Calculated properties

We ran HSE06@PBE on a neutral O vacancy (next to 4 Al) in Al4SiO8 [C2/m] (26-atom cell) and found that its calculated largest energy gap near the Fermi level is 4.432 eV and its calculated occupied-unoccupied gap is 4.432 eV. Experiment gives undoped Al4SiO8 (mullite, Pbam) a band gap of 7.7 eV (single crystal, electron energy loss).